r2SCANh gives AlCuSe₂ (P4₂/m, tetragonal) (+1.5% isotropic strain within the (001) plane) a calculated smallest direct gap of 3.915 eV, an energy relative to the unstrained cell of 0.390 meV/atom and a mean in-plane stress, positive in tension of 0.325 GPa. In experiments on unstrained AlCuSe2 (chalcopyrite, I-42d), the band gap is 2.71 eV.
PBEsol gives InGa2Al2As5 (Imm2) a lowest optical phonon at the zone centre (negative if imaginary) of 49.08 cm⁻¹.
r²SCAN predicts that TiZrIn₂ (P4mm, tetragonal) has a volume of 21.7 Å³/atom.
r²SCAN predicts that Ca₃PI₃ (Pmm2, orthorhombic) has a hole mass (harmonic mean over directions) of 1.308 m_e.
vdW-DF2 gives TlAgS (P4/nmm, tetragonal) a hole mass (harmonic mean over directions) of 0.915 m_e, a shear modulus (Hill average) of 3.89 GPa, a Young's modulus (Hill average) of 11.13 GPa, an elastic constant C11 of 44.06 GPa and an elastic constant C12 of 17.63 GPa.
HSE06 gives PtCoSi₄ (P4/mmm, tetragonal) (P = 3 GPa) a calculated band gap of 0.00 eV.
HISS gives La2GaAl2Sn (Amm2) a calculated band gap of 0.00 eV.
r²SCAN predicts that Zn₆SeSTe₄ (I222, orthorhombic) (-2.4% isotropic strain within the (010) plane) has a lowest optical phonon at the zone centre (negative if imaginary) of 49.85 cm⁻¹.